Computed values

crystal	space group	case	method	bulk density of states at the Fermi level [states/(eV atom)]
Al3Hf	I4/mmm	D022 structure	r²SCAN	0.289